Calculated properties

Within r²SCAN, Ni at the Σ3 (111)[1-10] symmetric tilt grain boundary (coherent twin) in fcc Rh (substituting for Rh, 3.2 solute atoms per nm²) is found to have a min. Ni-Rh interatomic distance, d_min of 2.65 Å, a Bader charge of the Ni solute of 0.28 e and a GB expansion along the plane normal, referenced to the clean GB of -0.04 Å.